Simulation summary

Formula, Symmetry, experiment, Method, Result
Li2CuAs, P6_3/mmc, -, r2SCAN, mass density 4.08 g/cm³; E_coh per atom 2.96 eV atom⁻¹; total density of states (TDOS) at EF 0.14 per eV per atom
CrVWO6, P42nm, -, r2SCAN+rVV10, mass density 6.82 g/cm³; formation energy with respect to competing phases -2 meV/atom; E_coh per atom 6.31 eV atom⁻¹
Rb3HfF7, P4/mbm, -, r2SCAN, mass density 4.56 g/cm³; formation energy with respect to competing phases 25 meV/atom; E_coh per atom 4.87 eV atom⁻¹
SrCa2P2, P-3m1, -, r2SCAN+rVV10, mass density 2.69 g/cm³; formation energy with respect to competing phases -39 meV/atom; E_coh per atom 4.04 eV atom⁻¹
LaO2, Pa-3, -, PBE, mass density 5.62 g/cm³; formation energy with respect to competing phases 395 meV/atom; E_coh per atom 5.99 eV atom⁻¹
Cs3CeF6, Fm-3m, -, r2SCAN, mass density 4.12 g/cm³; E_coh per atom 4.58 eV atom⁻¹
V2O5, I4_1, "V2O5 (Pmmn): density = 3.36 g/cm³ (293 K), cohesive energy = 5.6292 eV per atom (0 K)", r2SCAN, mass density 1.85 g/cm³; E_coh per atom 5.78 eV atom⁻¹
Sc4HgF2, P-3m1, -, r2SCAN, mass density 5.08 g/cm³; formation energy with respect to competing phases 185 meV/atom; E_coh per atom 4.24 eV atom⁻¹; total density of states (TDOS) at EF 0.34 per eV per atom
Zn3Mn5O8, C2, -, PBE, mass density 4.91 g/cm³; formation energy with respect to competing phases 44 meV/atom; E_coh per atom 4.36 eV atom⁻¹; total density of states (TDOS) at EF 0.07 per eV per atom
Zr3Pt4, R-3, -, r2SCAN, mass density 13.75 g/cm³; formation energy with respect to competing phases 34 meV/atom; E_coh per atom 6.84 eV atom⁻¹; total density of states (TDOS) at EF 0.49 per eV per atom
TaFe6Ge6, P6/mmm, -, PBE, mass density 8.95 g/cm³; formation energy with respect to competing phases 26 meV/atom; E_coh per atom 4.76 eV atom⁻¹; total density of states (TDOS) at EF 0.65 per eV per atom
Ce2Ni2Sn, Immm, -, r2SCAN, mass density 8.12 g/cm³; formation energy with respect to competing phases 53 meV/atom; E_coh per atom 4.60 eV atom⁻¹; total density of states (TDOS) at EF 1.20 per eV per atom
LiBaAuC4, C2, -, r2SCAN, mass density 4.83 g/cm³; formation energy with respect to competing phases 453 meV/atom; E_coh per atom 5.20 eV atom⁻¹
rhombohedral CrBr3, -, "density = 4.68 g/cm³ (hexagonal, 298 K), cohesive energy = 2.94 eV per atom (heats of formation)", r2SCAN+rVV10, mass density 4.58 g/cm³; formation energy with respect to competing phases -254 meV/atom; E_coh per atom 3.13 eV atom⁻¹
LaRhPtGeSi, P4/nmm, -, r2SCAN, mass density 9.65 g/cm³; formation energy with respect to competing phases 95 meV/atom; E_coh per atom 5.74 eV atom⁻¹; total density of states (TDOS) at EF 0.55 per eV per atom
Cs2AuSn2, I-4, -, PBE, mass density 5.01 g/cm³; E_coh per atom 2.46 eV atom⁻¹